First-principles data

[r2SCAN] InIr2La2 (#127): reflectivity at 450 nm = 55 %, reflectivity at 550 nm = 57 %, reflectivity at 633 nm = 58 %, reflectivity at 650 nm = 60 %
[r2SCAN] Sc4NCl5 (#12): reflectivity at 450 nm = 34 %, reflectivity at 550 nm = 44 %, reflectivity at 633 nm = 33 %, reflectivity at 650 nm = 32 %